Simulation summary

We ran r2SCAN+rVV10 on C15H12Br2O3 in P-1, no. 2 and found that its valence-band hole effective mass at an angle of 11° to the reciprocal axis a* is 3.9 m0, its hole effective mass at 9° from the b axis is 14 m0 and its hole mass 2° off the ab-plane normal is 23 m0. We ran r²SCAN on As1 Ni1 P2 Si1 in Cm, no. 8 and found that its real relative permittivity (n² − k²) at 633 nm is 14 and its imaginary part of the dielectric function at 633 nm is 15. We ran r²SCAN on ThZr2F12 in C2/m and found that its E_above_hull is 1 meV per atom, its cohesive energy is 6.04 eV/atom, its crystal density is 5.18 g/cm^3 and its ΔEf with SOC is -4.184 eV/atom. When Cl4 Nb1 O1 Rb1 in C2, no. 5 is calculated with r2SCAN+rVV10, the 3p orbital population per Cl atom (occupied states) is 5.4 and the normalized first moment of the occupied Cl 3p projected density of states about the VBM is -1.24 eV. When Cl6 Na1 Np1 Rb2 in P21/c, no. 14 is calculated with r2SCAN+U, the calculated minimum direct band gap is 2.85 eV and the calculated SOC-corrected band gap is 2.70 eV. When LiPdAu2O4 in C2/m is calculated with r²SCAN, the E_form is -0.7 eV/atom. We ran r²SCAN on Ga1 O1 Sc4 in Cmcm, no. 63 and found that its worst-axis resistivity scaling figure of merit ρ0 × λ is 34.9 ×10⁻¹⁶ Ω m². We ran r2SCAN+rVV10 on Pb2Zr3S8 in C2/m and found that its hole mass 9° off the ab-plane normal is 0.50 m0, its hole effective mass at 9 degrees from the crystallographic a direction is 0.56 m0 and its b-axis hole effective mass is 1.3 m0.